Computed values

(001) alpha-cristobalite SiO2 surface, thickness t = 5.3 Å
functional: DFT-PBEsol
surface formation energy: 2.05 J m⁻²
measured: SiO2 (amorphous): mean surface energy 0.259 J/m² (296 K, heat of solution)

NbWCN (space group Cm), (010) surface, 7.3 Å film
functional: CHGNet 0.3.0 (machine-learned potential)
surface formation energy: 1.74 J m⁻²

(11-20) LiAgF2 surface (space group P63/mmc, hexagonal), thickness t = 5.9 Å
functional: DFT-PBEsol
surface formation energy: 0.52 J m⁻²

MgZn3O4 (space group Cm), (010) surface, 8.1 Å film
functional: optB88-vdW
remark: doubtful: it includes the strain energy of another functional's geometry
surface formation energy: 1.34 J m⁻²